crystal  space group  method  formation enthalpy [eV per atom]
Zr₉CoPd₈CuPb₉  I4̄m2  DFT (r2SCAN)  -0.52
Sr₃NiO₅  C2/m  r²SCAN+U  -2.38
PAt₃O₄  P2/c  r²SCAN+rVV10  -1.12
LaVP₂  Pnma  r²SCAN+rVV10  -1.20
Co₃WN₅  P3m1  DFT (r2SCAN)  -0.04
AlGe₅  C2/m  DFT (r2SCAN)  0.03
BaY₂SnSe₆  Pnnm  DFT (r2SCAN)  -1.71
GeIr2O7  Pnna  r²SCAN+rVV10  -1.09
BiSi₂Se₆  C2  r²SCAN+rVV10  -0.42
YCoTiI₇  P1̄  r²SCAN+U+rVV10  -1.02
Co2B2O3Se3  P1  r²SCAN+rVV10  -1.39
MgGaAt₅  P1̄  r²SCAN+rVV10  -0.60
Mg₂Ru₂O₇  I4₁22  DFT (r2SCAN)  -1.68
LaSc₂N₃  P3̄m1  DFT (r2SCAN)  -1.78
La₂Tc₃O₉  C2/c  hybrid DFT (HSE06)  -2.32
GaTi₃O₆  P1̄  r²SCAN+U  -2.84